First-principles data

Within r2SCAN+rVV10, Li₂SiTe₃ (Cmc2₁) is found to have an effective electron mass in the c direction of 0.47 m₀, an electron mass parallel to the a-axis of 0.53 m₀ and a me* along b of 0.80 m₀.
AgMg₄As₃O₁₂ (I4̄2d) was studied in r²SCAN, where its electron eff. mass (ab plane) equals 0.39 m₀ and its effective electron mass in the c direction equals 0.43 m₀.
Within r²SCAN, PuCuTlS₃ (Cmcm) is found to have an electron mass parallel to the a-axis of 4.0 m₀, an effective electron mass in the c direction of 5.4 m₀ and a me* along b of 31 m₀.
Within r2SCAN+rVV10, ordered Mg₀.₅Hg₀.₅Se (R3m) is found to have an electron eff. mass (ab plane) of 0.076 m₀ and an effective electron mass in the c direction of 0.13 m₀.
Within r²SCAN, PuPbLi₂S₄ (P2/m) is found to have an electron mass parallel to the a-axis of 4.1 m₀, a me* along b of 9.3 m₀ and a conduction-band effective mass normal to the (001) plane of 15 m₀.
Within r2SCAN+rVV10, Zn₂Ca₂Sb₃ (C2/m) is found to have a me* along b of 0.14 m₀, an electron effective mass in a direction tilted 20 degrees from the perpendicular to the ab plane of 0.43 m₀ and an electron effective mass at 20° from the a axis of 1.1 m₀.
Within r²SCAN, CaHf₄P₆O₂₄ (R3̄) is found to have an electron eff. mass (ab plane) of 13 m₀ and an effective electron mass in the c direction of 6.6 m₀.
Within r²SCAN, Bi₄B₆O₁₅ (C2/c) is found to have an electron effective mass along a direction 22° from [101̄] of 0.95 m₀, a me* along b of 1.1 m₀ and an electron effective mass along a direction 6° from [101] of 1.5 m₀.
Zn₂PbTl₃F₉ (P3̄m1) was studied in r²SCAN, where its electron eff. mass (ab plane) equals 1.0 m₀ and its effective electron mass in the c direction equals 0.89 m₀.
C₄O₂SCl₄ (C2/c) was studied in r2SCAN+rVV10, where its electron effective mass in a direction tilted 6 degrees from the c axis equals 3.2 m₀, its me* along b equals 7.5 m₀ and its me* at 6° from the (100) plane normal equals 9.3 m₀.
Within r2SCAN+rVV10, OsOF₅ (Pna2₁) is found to have an effective electron mass in the c direction of 21 m₀, a me* along b of 27 m₀ and an electron mass parallel to the a-axis of 36 m₀.
Within r²SCAN, TaPrNaKO₅ (P4/nmm) is found to have an electron eff. mass (ab plane) of 0.76 m₀ and an effective electron mass in the c direction of 1.5 m₀.
C18H18Cl2N2 (P21/c) was studied in r2SCAN+rVV10, where its me* along b equals 2.1 m₀, its electron effective mass along a direction 21° from [101] equals 7.1 m₀ and its electron effective mass along a direction 21° from [101̄] equals 37 m₀.
HgCdS2 (P3m1) was studied in r2SCAN+rVV10, where its electron eff. mass (ab plane) equals 0.082 m₀ and its effective electron mass in the c direction equals 0.093 m₀.
ZnPtC₄N₄ (P4₂/mcm) was studied in r²SCAN, where its electron eff. mass (ab plane) equals 3.5 m₀.
Within r²SCAN, La₂O₂CN₂ (P3̄m1) is found to have an electron eff. mass (ab plane) of 1.2 m₀ and an effective electron mass in the c direction of 24 m₀.
Bi2CuSbS5 (Cmc21) was studied in r²SCAN, where its electron mass parallel to the a-axis equals 0.23 m₀, its effective electron mass in the c direction equals 0.49 m₀ and its me* along b equals 5.1 m₀.
Within r²SCAN, TaPbSbO₆ (P3̄1c) is found to have an electron eff. mass (ab plane) of 0.42 m₀ and an effective electron mass in the c direction of 1.1 m₀.
Within r2SCAN+U, Ni3Mn2Ti(PO4)6 (P1) is found to have a me* at 20° from the (100) plane normal of 20 m₀.
Within r²SCAN, VSbO4 (Pnna) is found to have a me* along b of 2.2 m₀, an electron mass parallel to the a-axis of 4.2 m₀ and an effective electron mass in the c direction of 4.4 m₀.
Within r2SCAN+U, Cr₂FeCsO₈ (P3̄) is found to have an electron eff. mass (ab plane) of 2.0 m₀.
Cd₂SrF₆ (P3̄1m) was studied in r²SCAN, where its electron eff. mass (ab plane) equals 0.54 m₀ and its effective electron mass in the c direction equals 0.62 m₀.
Within r²SCAN, IrHgTlF₆ (P3̄1c) is found to have an electron eff. mass (ab plane) of 1.9 m₀ and an effective electron mass in the c direction of 1.9 m₀.
LaSr₂F₈ (Immm) was studied in r²SCAN, where its me* along b equals 2.0 m₀.
Within r2SCAN+rVV10, RbCmS₂ (P6₃/mmc) is found to have an electron eff. mass (ab plane) of 0.63 m₀ and an effective electron mass in the c direction of 0.77 m₀.
Within r²SCAN, AuCu₃S₂ (R3̄m) is found to have an electron eff. mass (ab plane) of 0.29 m₀ and an effective electron mass in the c direction of 0.28 m₀.
Within r²SCAN, Y₂O₆Se (I4₁/acd) is found to have an electron eff. mass (ab plane) of 0.90 m₀ and an effective electron mass in the c direction of 0.73 m₀.
Tb₃PmNa₄Te₈ (R3̄m) was studied in r2SCAN+rVV10, where its electron eff. mass (ab plane) equals 0.42 m₀ and its effective electron mass in the c direction equals 0.63 m₀.
CrErO₄ (I4₁22) was studied in r2SCAN+U, where its electron eff. mass (ab plane) equals 6.7 m₀ and its effective electron mass in the c direction equals 2.3 m₀.
TiCs₃Cl₇ (P4/mbm) was studied in r2SCAN+rVV10, where its electron eff. mass (ab plane) equals 22 m₀ and its effective electron mass in the c direction equals 5.8 m₀.
YTlCl₆ (R3̄) was studied in r2SCAN+rVV10, where its electron eff. mass (ab plane) equals 1.6 m₀ and its effective electron mass in the c direction equals 1.3 m₀.
Within r²SCAN, HoHP₄O₁₂ (P2₁/c) is found to have a me* along b of 0.54 m₀, a me* at 7° from the (100) plane normal of 0.55 m₀ and an electron effective mass in a direction tilted 7 degrees from the c axis of 0.57 m₀.